Calculated properties

α-Al2O3 (space group R-3c), Ta on Al's site, with the pure elements as reservoirs by rev-vdW-DF2 with HSE06 band edges (remark: not checked against measurements) → defect formation energy E^f for a mid-gap Fermi level 3.71 eV, defect charge state q (EF at midgap) 2 e
zinc telluride, Sb_Te defect, using elemental reference phases for the atomic chemical potentials by HSE06 hybrid DFT (remark: not checked against measurements) → defect formation energy E^f for a mid-gap Fermi level 1.20 eV, defect charge state q (EF at midgap) -1 e, defect formation energy ΔHD,q (q = -1, EF = EV) 2.36 eV